DFT results

* Ba<sub>2</sub>CaO<sub>3</sub> (C2/c), under +1.2% shear between [001] and [010]: TASK calculated band gap 5.14 eV
* K<sub>3</sub>Cu<sub>3</sub>As<sub>2</sub> (R-3m): r2SCAN+rVV10 calculated band gap 1.35 eV